Computed values

orthorhombic Pb3O2(CO3) (Pna21) was studied in r²SCAN+rVV10, where its ρ equals 8.29 g cm⁻³ and its E_coh per atom equals 4.89 eV per atom.
rhombohedral LiOsBe3Si (R3m) was studied in DFT-PBEsol, where its ρ equals 7.04 g cm⁻³ and its DOS at EF equals 0.49 per eV per atom.
Within r²SCAN+rVV10, ScInBr6 (R3) is found to have a ρ of 4.35 g cm⁻³, an energy above the convex hull of competing phases of 10 meV atom⁻¹ and an E_coh per atom of 3.44 eV per atom.
KHgP (P63/mmc) was studied in r²SCAN+rVV10, where its ρ equals 5.56 g cm⁻³, its energy above the convex hull of competing phases equals 34 meV atom⁻¹, its E_coh per atom equals 2.12 eV per atom and its DOS at EF equals 0.02 per eV per atom.
tetragonal CaGe3Sb3Te (P4/mmm) was studied in DFT-r2SCAN, where its ρ equals 5.77 g cm⁻³, its energy above the convex hull of competing phases equals 326 meV atom⁻¹, its E_coh per atom equals 3.11 eV per atom and its DOS at EF equals 0.59 per eV per atom.
monoclinic ZrSnO4 (P2/c) was studied in r²SCAN+rVV10, where its ρ equals 6.26 g cm⁻³, its energy above the convex hull of competing phases equals 43 meV atom⁻¹ and its E_coh per atom equals 6.31 eV per atom.
Within r²SCAN+rVV10, rhombohedral NaTlO (R3m) is found to have a ρ of 7.34 g cm⁻³, an energy above the convex hull of competing phases of -22 meV atom⁻¹ and an E_coh per atom of 3.20 eV per atom.
hexagonal NaCo2AuO4 (P-6m2) was studied in r²SCAN+U, where its ρ equals 8.20 g cm⁻³ and its energy above the convex hull of competing phases equals 6 meV atom⁻¹.
orthorhombic Li5TlB4 (Pmm2) was studied in DFT-r2SCAN, where its ρ equals 3.57 g cm⁻³, its energy above the convex hull of competing phases equals 45 meV atom⁻¹, its E_coh per atom equals 3.69 eV per atom and its DOS at EF equals 0.20 per eV per atom.
Within DFT-r2SCAN, MgPtTe (F-43m) is found to have a ρ of 8.98 g cm⁻³, an energy above the convex hull of competing phases of 78 meV atom⁻¹, an E_coh per atom of 3.95 eV per atom and a DOS at EF of 0.13 per eV per atom.
orthorhombic NaZnN3Te (Aem2) was studied in DFT-r2SCAN, where its ρ equals 4.47 g cm⁻³ and its E_coh per atom equals 2.68 eV per atom.
trigonal Dy2MgO2Cl4 (P-3m1) was studied in rev-vdW-DF2, where its ρ equals 4.71 g cm⁻³.